Computed values

| Formula | Space group | Method | Result |
|---|---|---|---|
| Rh5Zn2Al | I4/mmm | DFT-r2SCAN | electrons per atom (filled shells, Rh 4d) 8.4; band centre from the Fermi level (filled shells, Rh 4d) -2.44 eV; electrons per atom (filled shells, Zn 3d) 10; band centre from the Fermi level (filled shells, Zn 3d) -6.97 eV; electrons per atom (filled shells, Al 3p) 2.1; band centre from the Fermi level (filled shells, Al 3p) -3.79 eV |
| CuHg2BS4 | I-4 | DFT-r2SCAN | electrons per atom (filled shells, Cu 3d) 9.8; band centre from the valence band top (filled shells, Cu 3d) -1.61 eV; electrons per atom (filled shells, Hg 5d) 10; band centre from the valence band top (filled shells, Hg 5d) -7.11 eV; electrons per atom (filled shells, B 2p) 2.3; electrons per atom (filled shells, S 3p) 4.7 |
| silver plumbite | C2/c | DFT-r2SCAN | electrons per atom (filled shells, Ag 4d) 9.7; band centre from the valence band top (filled shells, Ag 4d) -3.29 eV; electrons per atom (filled shells, Pb 6s) 1.7; band centre from the valence band top (filled shells, Pb 6s) -6.32 eV; electrons per atom (filled shells, Pb 6p) 1.2; band centre from the valence band top (filled shells, Pb 6p) -3.25 eV |
| MgZr3Co8 | R3m | DFT-r2SCAN | electrons per atom (filled shells, Zr 4d) 3.3; band centre from the Fermi level (filled shells, Zr 4d) -2.60 eV; electrons per atom (filled shells, Co 3d) 7.8; band centre from the Fermi level (filled shells, Co 3d) -2.45 eV |
| AlCa2Si | P2_1/m | DFT-r2SCAN | electrons per atom (filled shells, Al 3p) 2.9; band centre from the Fermi level (filled shells, Al 3p) -1.76 eV; electrons per atom (filled shells, Si 3p) 3.7; band centre from the Fermi level (filled shells, Si 3p) -2.11 eV |
| Cl8Pb3Ra | Pm-3m | r2SCAN+rVV10 | electrons per atom (filled shells, Pb 6s) 2.0; band centre from the valence band top (filled shells, Pb 6s) -5.76 eV; electrons per atom (filled shells, Pb 6p) 1.2; electrons per atom (filled shells, Cl 3p) 5.6; band centre from the valence band top (filled shells, Cl 3p) -1.36 eV |
| FeIrSnTi | F-43m | DFT-r2SCAN | electrons per atom (filled shells, Sn 5s) 1.3; band centre from the Fermi level (filled shells, Sn 5s) -9.10 eV; electrons per atom (filled shells, Sn 5p) 3.1; band centre from the Fermi level (filled shells, Sn 5p) -4.37 eV |
| Au6CaMg5 | P2/m | DFT-r2SCAN | electrons per atom (filled shells, Au 5d) 9.8; band centre from the Fermi level (filled shells, Au 5d) -4.94 eV |
| AsBiK2Yb2 | P4mm | r2SCAN+rVV10 | electrons per atom (filled shells, K 3p) 6.0; band centre from the valence band top (filled shells, K 3p) -15.93 eV; electrons per atom (filled shells, Yb 5d) 1.5; electrons per atom (filled shells, Yb 4f) 13.9; band centre from the valence band top (filled shells, Yb 4f) -0.07 eV; electrons per atom (filled shells, Bi 6s) 1.6 |
| Sc2Rh4Pt2B | I4/mmm | DFT-r2SCAN | electrons per atom (filled shells, B 2p) 2.5; band centre from the Fermi level (filled shells, B 2p) -5.11 eV |
| Sr2CuFeO6 | P4/mmm | r2SCAN+U | electrons per atom (filled shells, Cu 3d) 8.9; band centre from the Fermi level (filled shells, Cu 3d) -4.43 eV; electrons per atom (filled shells, Fe 3d) 5.6; band centre from the Fermi level (filled shells, Fe 3d) -5.66 eV; electrons per atom (filled shells, O 2p) 5.0; band centre from the Fermi level (filled shells, O 2p) -2.24 eV |
| Co2Hf2Mn | Immm | DFT-r2SCAN | electrons per atom (filled shells, Hf 5d) 3.1; band centre from the Fermi level (filled shells, Hf 5d) -2.39 eV; electrons per atom (filled shells, Mn 3d) 5.6; band centre from the Fermi level (filled shells, Mn 3d) -2.70 eV; electrons per atom (filled shells, Co 3d) 7.9; band centre from the Fermi level (filled shells, Co 3d) -2.04 eV |